Computed values

The band of the bend of OH bonded to Si (the lower in wavenumber of 2 such; 3 modes per cell) on α-quartz SiO₂(0001) with 9.7 geminal SiOH/nm² (1.4 nm² per periodic cell) was studied in GGA-PBEsol (remark: not checked against measurements), where its infrared intensity (per cell, field normal to the surface) equals 180 km/mol.